Simulation summary

Crystal  Space group  Case  Method  Rise of the phonon-limited resistivity with temperature at 300 K in r2SCAN, with any correction for spin-orbit coupling [% per K]
ScSn2  Cmcm  -  Ziman's formula (on r2SCAN's electron-phonon coupling, with PBEsol's spin-orbit correction)  0.353
Sc4Bi3Se  P-6m2  spin-orbit: if heavy  Ziman's formula (on r2SCAN's electron-phonon coupling, with PBEsol's spin-orbit correction)  0.365
Pt3Ag4  R-3m  spin-orbit: if heavy  Ziman's formula (on r2SCAN's electron-phonon coupling, with PBEsol's spin-orbit correction)  0.349
merenskyite (palladium ditelluride)  -  -  Ziman's formula (on r2SCAN's electron-phonon coupling, with PBEsol's spin-orbit correction)  0.345
Ta4MoAs4  I4/m  -  Ziman's formula (on r2SCAN's electron-phonon coupling, with PBEsol's spin-orbit correction)  0.362
Sc5Bi4Se  I4/mmm  -  Ziman's formula (on r2SCAN's electron-phonon coupling, with PBEsol's spin-orbit correction)  0.346
Hf2InC MAX phase  P63/mmc  -  Ziman's formula (on r2SCAN's electron-phonon coupling, with PBEsol's spin-orbit correction)  0.385
Ti10In3Sb3  P-62m  -  Ziman's formula (on r2SCAN's electron-phonon coupling, with PBEsol's spin-orbit correction)  0.358
lanthanum platinum borocarbide (LaPt2B2C)  I4/mmm  -  Ziman's formula (on r2SCAN's electron-phonon coupling, with PBEsol's spin-orbit correction)  0.415
WMoC2  Pmm2  -  Ziman's formula (on r2SCAN's electron-phonon coupling, with PBEsol's spin-orbit correction)  0.535
Pt3Ag5  R-3m  -  Ziman's formula (on r2SCAN's electron-phonon coupling, with PBEsol's spin-orbit correction)  0.347
SrLa2Te3  P-3m1  -  Ziman's formula (on r2SCAN's electron-phonon coupling, with PBEsol's spin-orbit correction)  0.342